Calculated properties

compound  symmetry  case  method  remark  result
tetragonal NiRu2Sc3  P4/mmm  -  SevenNet-0 (machine-learned potential)  -  elastic stiffness c44 24.85 GPa; Poisson's ratio (Voigt–Reuss–Hill average) 0.393; longitudinal sound velocity vl (polycrystalline) 4.838 km s⁻¹; transverse acoustic velocity vT in polycrystalline form 2.033 km s⁻¹; Debye temperature from elastic constants 269.2 K
ZrPtNi2Pd2  Imm2  -  SevenNet-l3i5 (machine-learned potential)  doubtful: the cell and its end members may not have kept one structure  energy of mixing ΔE_mix (reference states: ZrPtNi4 and ZrPtPd4, both in space group F-43m) 9.613 meV/atom
triclinic Sn2Ge2SSe7  P1  Al(Ge) (next to 6 Se), 1 of 4 replaced  HSE06+D3(BJ)  -  theoretical max. energy gap near EF 0.490 eV; theoretical highest occupied to lowest unoccupied eigenvalue gap 0.000 eV
pyrite-type GeN2  Pa-3  (001) surface, film 11.7 angstroms in thickness  N12  -  ionization potential (IP) 4.8 eV
tetragonal Mn3N2  P4/mmm  O(N), 1 of 16 replaced  r²SCAN  -  density of electronic states g(E) within roughly 0.4 eV on either side of the Fermi level 0.315 states/eV per atom; electron spin polarization in an energy window around EF -0.18 %; net spin magnetic moment per cell 0.177 Bohr magnetons; largest on-site spin moment 3.681 Bohr magnetons
hexagonal Al3TiHf2  P63/mmc  -  r²SCAN+SOC  -  density of electronic states g(E) within roughly 0.4 eV on either side of the Fermi level 0.820 states/eV per atom
orthorhombic InAg2Sr5  Fmmm  In(Ag) (q = 0) (site 2 of 2), 32-atom cell, μi = μi(pure element)  MACE-MPA-0 (machine-learned potential)  doubtful: a label or description may not fit the structure that was computed  defect formation enthalpy ΔHf -0.1 eV
cubic Pd7Ru  Fm-3m  Mo(Ru), 1 of 4 replaced  MACE-MPA-0 (machine-learned potential)  -  energy of substitution -0.8 eV
tetragonal Ag8Ni  I4/mmm  (110) surface, film 6.0 angstroms in thickness  r²SCAN  -  density of electronic states g(E) within roughly 0.2 eV on either side of the Fermi level 0.379 states/eV per atom
tetragonal Ag3Au4Pd  I4/mmm  (100) surface, film 4.0 angstroms in thickness  r²SCAN  -  mean NN distance 2.810 Å; geometric slab thickness excluding atomic radii 2.510 Å; minimum interatomic distance 2.771 Å
monoclinic AlVO3  P21/m  (100) surface, film 4.9 angstroms in thickness  HISS  not the ground state  total magnetic moment per atom 0.4 Bohr magnetons per atom
rhombohedral AlCu5AgPt  R3m  Li(Ag), 1 of 4 replaced  r²SCAN  -  density of electronic states g(E) within roughly 0.4 eV on either side of the Fermi level 0.333 states/eV per atom
NiIn6  P4/mmm  Al substituting for In (site 3 of 3), 1 in 24  GGA-PBEsol  doubtful: the cells may differ in a second way, such as a distortion that only some of them made, so their differences needn't come from the stated change  energy of substitution 0.0 eV
Mo2VO6  P42/mnm  -  GGA-PBEsol  -  total magnetic moment per atom 0.1 Bohr magnetons per atom
Sc6Ru5Sn  C2/m  W substituting for Sc (9-fold site), 1 in 12  PET-MAD-S 1.6 (machine-learned potential)  -  energy of substitution 1.0 eV
rhombohedral Al2NiSr  R3m  (11-20) surface, film 6.3 angstroms in thickness  PET-OMat-S (machine-learned potential)  -  surface energy γ 0.9 J/m2